Calculated properties

| compound | space group | system | functional | remark | surface energy γ [J m⁻²] | experiment |
|---|---|---|---|---|---|---|
| Ti | P6/mmm | (0001) surface, 9.3 Å film | PBE | doubtful: it includes the strain energy of another functional's geometry | 1.86 | Ti (P63/mmc): mean surface energy = 1.7 J/m² |
| PbGe | F-43m | (110)-oriented surface, film thickness 6.8 Å | LDA | doubtful: it includes the strain energy of another functional's geometry | 0.66 | - |
| Hf5ZrN6 | P-62m | (10-10) surface, 14.2 Å film | r²SCAN | doubtful: it includes the strain energy of another functional's geometry | 2.70 | - |
| Al3Ga3As4Sb2 | Cm | (010)-oriented surface, film thickness 18.8 Å | r²SCAN | - | 0.79 | - |
| 2H-AlP | - | (10-10)-oriented surface, film thickness 10.0 Å | MS2 | doubtful: it includes the strain energy of another functional's geometry | 0.94 | - |
| Li3Bi | P6_3/mmc | (0001)-oriented surface, film thickness 12.8 Å | PBE | - | 0.32 | - |
| ScBSe3 | I-4m2 | (100)-oriented surface, film thickness 3.6 Å | PBEsol | - | 0.46 | - |
| ordered Ga0.5Al0.5Sb | Pmc2_1 | (010)-oriented surface, film thickness 7.6 Å | PBE | - | 0.46 | - |
| beta-NaBH4 | P4_2/nmc | (001)-oriented surface, film thickness 11.6 Å | PBEsol | - | 0.16 | - |
| CrCS | Pmn21 | (100) surface, 5.8 Å film | r²SCAN | doubtful: it includes the strain energy of another functional's geometry | 0.21 | - |
| In6Al | C2/m | (100)-oriented surface, film thickness 11.7 Å | PBE | - | 0.31 | - |
| TiMoGe2Si2 | C2 | (100) surface, 6.3 Å film | r²SCAN | doubtful: it includes the strain energy of another functional's geometry | 1.68 | - |
| RhCoAl2 | P4/mmm | (110)-oriented surface, film thickness 4.2 Å | PET-OMat-S (machine-learned potential) | - | 1.96 | - |
| WP2 | C2/m | (100)-oriented surface, film thickness 7.4 Å | MACE-MPA-0 (machine-learned potential) | - | 1.59 | - |
| ferroelectric LiNbO3 | R3c | (11-20)-oriented surface, film thickness 7.7 Å | PBEsol | - | 1.23 | - |
| TiSnO4 | Pmn2_1 | (100)-oriented surface, film thickness 9.2 Å | PBEsol+U | doubtful: it includes the strain energy of another functional's geometry | 1.75 | - |
| AuCdSn8 | C222 | (010)-oriented surface, film thickness 5.9 Å | PBEsol | - | 0.47 | - |
| AgCu2AuSn2 | I4mm | (100)-oriented surface, film thickness 4.2 Å | PBE+D3 | doubtful: it includes the strain energy of another functional's geometry | 1.09 | - |
| ferroelectric orthorhombic HfO2 | - | (100)-oriented surface, film thickness 7.8 Å | PET-OMAD-S+D3(BJ) (machine-learned potential) | - | 1.91 | - |
| ordered Cs0.5Rb0.5F | R-3m | (11-20)-oriented surface, film thickness 8.4 Å | PBE | - | 0.25 | - |
| WTiSi2 | P-6m2 | (010) surface, 8.9 Å film | BLYP | doubtful: it includes the strain energy of another functional's geometry | 1.39 | - |
| MgO | Fm-3m | (001) surface, 8.4 Å film | SCAN | doubtful: it includes the strain energy of another functional's geometry | 1.16 | surface energy = 1.15 J/m² (single crystal, (001) face, 298 K, in air, cleavage) |
| Sc2S2Se | I-4m2 | (100) surface, 5.7 Å film | LDA | - | 0.65 | - |
| Mn | Fm-3m | (111)-oriented surface, film thickness 14.2 Å | PBEsol | doubtful: it includes the strain energy of another functional's geometry | 2.92 | - |